{"compound": "B6P5Sb", "space_group": "Cm", "system": "neutral Sb-on-P antisite (site 4 of 5), 48-atom cell, from the pure elements", "method": "r2SCAN+D3(BJ)-ATM+SOC", "remark": "doubtful: it includes the strain energy of another functional's geometry", "formation energy [eV]": 2.21}
{"compound": "orthorhombic BaCaHf2O6", "space_group": "No. 44", "system": "neutral O vacancy (site 2 of 3), 30-atom cell, chemical potentials of the pure elements", "method": "r2SCAN+rVV10", "formation energy [eV]": 7.14}
{"compound": "Mg3Ga", "space_group": "R-3m", "system": "neutral Ga vacancy (site 2 of 2), 32-atom cell, Mg-rich", "method": "LDA", "remark": "doubtful: it includes the strain energy of another functional's geometry", "formation energy [eV]": 1.01}
{"compound": "Ti2WCu", "space_group": "P4/mmm", "system": "neutral O interstitial, 32-atom cell, from the pure elements", "method": "HSE06", "remark": "doubtful: it includes the strain energy of another functional's geometry", "formation energy [eV]": -3.65}
{"compound": "Pd8AuSn6", "space_group": "R-3", "system": "neutral Sn vacancy, 30-atom cell, from the pure elements", "method": "r2SCAN", "formation energy [eV]": 2.16}
{"compound": "Li2MgZrSe4", "space_group": "P2/m", "system": "neutral Zr vacancy, 32-atom cell, from the pure elements", "method": "PBEsol", "formation energy [eV]": 7.30}
{"compound": "Ag4SnBi", "space_group": "F-43m", "system": "neutral Ag vacancy, 24-atom cell, from the pure elements", "method": "HSE06", "remark": "doubtful: it includes the strain energy of another functional's geometry", "formation energy [eV]": 0.55}
{"compound": "tetragonal Sr2TaNbO6", "space_group": "No. 123", "system": "neutral O vacancy (next to 1 Nb and 1 Ta), 30-atom cell, chemical potentials of the pure elements", "method": "LDA", "remark": "doubtful: it includes the strain energy of another functional's geometry", "formation energy [eV]": 6.97}
{"compound": "tetragonal NiAg2Cu4", "space_group": "No. 107", "system": "neutral Ni vacancy, 35-atom cell, chemical potentials of the pure elements", "method": "r2SCAN", "formation energy [eV]": 0.66}
{"compound": "GdTlS2", "space_group": "R-3m", "system": "neutral Cu interstitial, 28-atom cell, from the pure elements", "method": "PBEsol", "formation energy [eV]": 1.22}
{"compound": "CaMg6ZnO8", "space_group": "P4/mmm", "system": "neutral Mg vacancy (site 1 of 3), 32-atom cell, from the pure elements", "method": "MACE-MPA-0+D3(BJ) (machine-learned potential)", "formation energy [eV]": 7.08}
{"compound": "tetragonal Ti2TaSn", "space_group": "No. 131", "system": "neutral Ti-on-Ta antisite, 32-atom cell, chemical potentials of the pure elements", "method": "MACE-MPA-0 (machine-learned potential)", "formation energy [eV]": -0.44}